Simulation summary

Task: estimate the r²SCAN molecular dynamics result for a primary Al recoil in aluminum antimonide (AlSb) (F-43m, cubic) (bonded to 4 Sb, 144-atom cell at 0 K, kicked along [1 1 0.17], 28° from pointing at a bonded neighbour, on a line that passes 0.5 Å from the Al atom 4.3 Å ahead, one trajectory after a recoil of 15.7 eV).
Answer: elapsed time t at peak PE 187.3 fs, distance between the recoiling atom and its original site at the time of maximum PE 5.60 Å, minimum Al–Al distance reached in the cell 2.23 Å, Al–Sb distance of closest approach in the simulation cell 1.83 Å and minimum Sb–Sb distance reached in the cell 2.66 Å

Q: What does r²SCAN molecular dynamics give for a primary S recoil in tungsten disulfide (WS2) (2H polytype, bonded to 3 W, 150-atom cell at 0 K, at r2SCAN+rVV10's lattice, kicked along [-0.18 -0.82 1 0.12], 50° from pointing at a bonded neighbour, on a line that passes 0.8 Å from the W atom 3.9 Å ahead, one trajectory after a recoil of 11.9 eV)?
A: The elapsed time t at peak PE is 65.8 fs, the distance between the recoiling atom and its original site at the time of maximum PE is 2.17 Å, the minimum S–S distance reached in the cell is 1.82 Å, the S–W distance of closest approach in the simulation cell is 1.97 Å and the minimum W–W distance reached in the cell is 2.80 Å.